{"formula": "iridium germanide (Ir₃Ge₂)", "sg": "P-3m1, no. 164", "xc": "DFT (r2SCAN)", "net spin moment [μ_B/atom]": 0.00}
{"formula": "ordered Rb₁.₇₅Li₀.₂₅Pb₂O₃", "sg": "P1, no. 1", "xc": "DFT (r2SCAN)", "atomic volume [Å^3/atom]": 24.1}
{"formula": "Pt-Ga-Al compound PtGaAl", "sg": "F-43m, no. 216", "xc": "DFT (r2SCAN)", "E_f [eV per atom]": -0.81}
{"formula": "Zr-Fe-Ni compound Zr₂Fe₃Ni", "sg": "R-3m, no. 166", "case": "(02-21) slab", "xc": "DFT (r2SCAN)", "work function [eV]": 3.95}
{"formula": "copper phosphide (CuP₃)", "sg": "I-42d, no. 122", "xc": "HSEsol", "E_f [eV per atom]": -0.10}
{"formula": "barium phosphide (BaP₁₀)", "sg": "Cmc2₁, no. 36", "case": "(010) slab", "xc": "DFT (r2SCAN)", "ionization potential (IP) [eV]": 4.13}
{"formula": "cesium barium telluride (Cs₂Ba₂Te₃)", "sg": "R-3m, no. 166", "case": "(0001) slab", "xc": "r²SCAN+rVV10", "γ_surf [J/m2]": 0.12}
{"formula": "maslovite (BiPtTe)", "case": "(100) slab", "xc": "RPBE", "E_ad of C using RPBE [eV]": 4.47, "DFT-RPBE CH₃ adsorption energy [eV]": 1.01, "C adsorption energy minus CH₃ adsorption energy (RPBE) [eV]": 3.46}
{"formula": "Na-Fe-Pt compound NaFe₄Pt₂", "sg": "P4₂/mnm, no. 136", "case": "(310) slab", "xc": "DFT (r2SCAN)", "γ_surf [J/m2]": 1.39}
{"formula": "potassium manganese rhodium hydride (K₂MnRhH₆)", "sg": "Fm-3m, no. 225", "xc": "DFT (r2SCAN)", "largest site-resolved magnetic moment [μB]": 3.99, "μ_0M_s [T]": 0.00, "absolute spin polarisation at the Fermi level [%]": 0.00, "magnetic energy difference ΔE = E_other − E_FM (lowest-energy other order) [meV per magnetic atom]": -121}
{"formula": "strontium technetium oxide (Sr₄TcO₆)", "sg": "R-3c, no. 167", "xc": "DFT (r2SCAN)", "shear modulus G [GPa]": 57, "elastic modulus (E) [GPa]": 143}
{"formula": "Ga₉Ge₂SiBiAs₅", "sg": "C2, no. 5", "xc": "DFT (r2SCAN)", "net spin moment [μ_B/atom]": 0.00}
{"formula": "scandium nickel boride (Sc₃Ni₇B₂)", "sg": "P6₃/mmc, no. 194", "case": "(11-24) slab, spin polarisation off", "xc": "DFT (PBEsol)", "work function [eV]": 4.15}
{"formula": "Pd-Ag-Be compound Pd₅AgBe₄", "sg": "P4/mmm, no. 123", "case": "(001) slab", "xc": "RPBE", "E_ad of H using RPBE [eV]": -0.13, "E_ad of S using RPBE [eV]": -1.11, "RPBE adsorption energy of H relative to that of S [eV]": 0.98}
{"formula": "Pd-Be-Al compound Pd₈Be₇Al", "sg": "Pm-3m, no. 221", "case": "spin polarisation off", "xc": "DFT (r2SCAN)", "E_f [eV per atom]": -0.59}
{"formula": "Nd₇B₈C₈Te₂SeS₂", "sg": "P1, no. 1", "xc": "r²SCAN+rVV10", "atomic volume [Å^3/atom]": 15.3}
{"formula": "ordered NiGe₀.₁₂₅Si₀.₈₇₅", "sg": "P-1, no. 2", "xc": "DFT (r2SCAN)", "shear modulus G [GPa]": 89, "elastic modulus (E) [GPa]": 228}
{"formula": "BaPd4AlSi2", "sg": "P4/mmm", "case": "(101) surface", "xc": "DFT (r2SCAN)", "remark": "perhaps lowered by a distortion", "γ_surf [J/m2]": 1.03}
{"formula": "Rb₃SeS₄", "sg": "C2, no. 5", "xc": "r²SCAN+rVV10", "E_f [eV per atom]": -0.86}
{"formula": "KBaPdTaO₆", "sg": "F-43m, no. 216", "xc": "r²SCAN+rVV10", "net spin moment [μ_B/atom]": 0.00}
{"formula": "KIrGe", "sg": "P4/nmm", "case": "(001) surface", "xc": "DFT (r2SCAN)", "γ_surf [J/m2]": 0.08}
{"formula": "GeOF2", "sg": "Pnma", "case": "(111) surface", "xc": "r²SCAN+rVV10", "γ_surf [J/m2]": 0.38}
{"formula": "Cs2Cu6S5", "sg": "I4/mmm", "xc": "DFT (r2SCAN)", "calculated bandgap energy [eV]": 0.00}
{"formula": "Ba3IrO6", "sg": "P21/c", "xc": "r²SCAN+rVV10", "atomic volume [Å^3/atom]": 16.6}
{"formula": "lithium calcium carbide (Li₂CaC₃)", "sg": "I4/mmm, no. 139", "xc": "the RPA on the rivals' mixture (on r²SCAN's orbitals)", "RPA energy relative to competing phases [meV atom⁻¹]": -13}
{"formula": "Na6Mg(SO4)4", "sg": "C2", "xc": "r²SCAN+rVV10", "net spin moment [μ_B/atom]": 0.00}
{"formula": "ordered BeSn₀.₅Si₀.₅As₂", "sg": "Pc, no. 7", "xc": "r²SCAN+rVV10", "D_calc [g/cm3]": 4.73, "formation energy ΔE_cp relative to the most competing phases [meV atom⁻¹]": 21, "E_coh [eV per atom]": 3.79}
{"formula": "(211)-oriented pyrochlore La₂Ti₂O₇ surface", "xc": "DFT (r2SCAN)", "γ_surf [J/m2]": 1.26}
{"formula": "spinel MgGa₂O₄", "xc": "hybrid DFT (HSE06)", "calculated bandgap energy [eV]": 5.15}
{"formula": "BiWSbO₆", "sg": "Pca2₁, no. 29", "xc": "DFT (r2SCAN)", "D_calc [g/cm3]": 8.11, "formation energy ΔE_cp relative to the most competing phases [meV atom⁻¹]": 12, "E_coh [eV per atom]": 5.14}
{"formula": "Rb₂CoTe₃O₁₂", "sg": "C2/m, no. 12", "case": "neutral O vacancy (V_O)", "xc": "r²SCAN+U", "vacancy-induced change in total magnetic moment [μB]": 2}
{"formula": "Bi₂Se₂S", "sg": "Pnma, no. 62", "xc": "r²SCAN+rVV10", "shear modulus G [GPa]": 13, "elastic modulus (E) [GPa]": 34}